DFT results

gas-phase reaction Cr(thd)3 → Cr(thd)2 + thd, thd: 2,2,6,6-tetramethyl-3,5-heptanedionato by PBE0-D3(BJ) => R(Cr-O_LG) in the reactant, LG = leaving group 1.962 Å, summed Wiberg-Mayer bond order to the departing ligand 0.80, Bader charge of the leaving ligand in the reactant -0.65 e, vertical bond dissociation energy, electronic energy only 504 kJ mol⁻¹
gas-phase reaction CrO → Cr + O by PBE0-D3(BJ) => R(Cr-O_LG) in the reactant, LG = leaving group 1.602 Å, summed Wiberg-Mayer bond order to the departing ligand 1.89, relaxed force constant of the breaking bond 559 N/m, Bader charge of the leaving ligand in the reactant -0.85 e, vertical bond dissociation energy, electronic energy only 403 kJ mol⁻¹
gas-phase reaction CrO3 → CrO2 + O by PBE0-D3(BJ) => R(Cr-O_LG) in the reactant, LG = leaving group 1.563 Å, summed Wiberg-Mayer bond order to the departing ligand 1.75, relaxed force constant of the breaking bond 832 N/m, Bader charge of the leaving ligand in the reactant -0.71 e, vertical bond dissociation energy, electronic energy only 406 kJ mol⁻¹